DFT results

Within PBEsol ΔSCF on HSE06 geometries, an O atom (bonded to 3 Hf at 2.06 to 2.22 Å; 3.3 Å from the defect's centre; 2.6 Å into the amorphous HfO2 from the interface) at an O vacancy (charge +2; 0.3 Å into the amorphous Al2O3 from the interface) in a stack of amorphous HfO2 on amorphous Al2O3 (remark: atoms' shifts narrowly missed their lab check; one small model of the interface; includes a wider rearrangement of the stack; atoms move off their sites; the defect has rebonded away from its first site; not converged with the cell's size) is found to have an O 1s core-level shift (CLS) referenced to the same atom in the defect-free cell of 1.15 eV and an initial-state contribution to the O 1s core-level shift relative to the same atom without the defect of 1.14 eV.
An O atom (neighbours Zn at 1.85 Å (which has 3 O), In at 2.03 Å (4 O), In at 2.22 Å (6 O); 3.19 Å from the defect) at an O vacancy (charge +2; the missing O was bonded to 2 In and 1 Zn; nearest metals Zn at 2.0 Å, In at 2.0 Å, In at 2.6 Å, Ga at 3.1 Å and Ga at 3.2 Å) in amorphous InGaZnO4 cooled from the melt at 270 K/ps was studied in LAK ΔSCF on r2SCAN geometries (remark: not checked against measurements; a learned potential made the glass; without the cell's charged background, about 0.2 eV higher per unit of positive charge), where its EB(O 1s) − ⟨EB(O 1s, defect-free film)⟩ equals 0.08 eV.
An O atom (in C5H3F6O2; bonded to C, and to Si of the surface; accepting an H bond from O) of reacted hexafluoroacetylacetone (enol) (turned into C5H3F6O2 (with H from the slab, on Si)) on Si0.5Ge0.5(100)-(2×1), with one H on each dimer atom (coverage 0.82 per nm²) was studied in PBEsol ΔSCF on r2SCAN+rVV10 geometries (remark: not checked against measurements; one random arrangement of the alloy; other products may be lower), where its core-level O 1s binding-energy shift (relative to O bonded to C in gaseous Hhfac) equals -1.90 eV.
Within HSE06 ΔSCF, an O atom (bonded to 1 Ga at 1.91 Å and 2 Hf at 2.08 to 2.19 Å; 1.0 Å into the amorphous HfO2 from the interface at the Ga face (0001) of GaN) in a stack of GaN(0001) with an overlayer of HfO2 (remark: atoms' shifts narrowly missed their lab check; one small model of the interface) is found to have a ΔEB(O 1s) referenced to the average line position inside the a-HfO2 layer of 0.26 eV.